DFT results

hydroxylated monoclinic HfO2(-111), with 2.3 terminal OH and 2.3 bridging OH per nm², surface Hf atom (bonded to 6 O, and to Cl of the adsorbate; 1.8 Å below the adsorbate-free surface's top heavy atom; one of 2 alike) beside intact adsorbed SiMeCl3, coverage 0.76 per nm²; HSE06 ΔSCF on r²SCAN+rVV10 geometries (remark: its lab check passed, but had no case like this; its calibration, in a metal, may not carry over; at best metastable, as a reacted form is lower; less sure for a transition metal in a compound); Hf 4f7/2 core ionization energy (relative to the vacuum level of the surface with no adsorbate, calibrated using one experimental peak) 21.38 eV